First-principles data

As measured, CaTiO3 (orthorhombic perovskite, Pnma) has a smallest direct gap of 3.5 eV (Gamma-Gamma, approximate). As measured, CaTiO3 (perovskite, Pnma) has a density of 4 g/cm³ (approximate).
Q: What does hybrid DFT (HSE06) give for tetragonal calcium titanate?
A: The calculated minimum direct band gap is 3.86 eV, the ρ is 4.06 g/cm³ and the energy relative to the most stable decomposition products is 16 meV per atom.

In experiments on Ba0.5Ca0.5CO3 (P321), the density is 3.6 g/cm³ (paralstonite).
Q: What does hybrid DFT (HSE06) give for paralstonite Ba0.5Ca0.5CO3?
A: The calculated minimum direct band gap is 6.13 eV, the calculated E_g (with SOC) is 6.13 eV, the ρ is 3.66 g/cm³ and the energy relative to the most stable decomposition products is 9 meV per atom.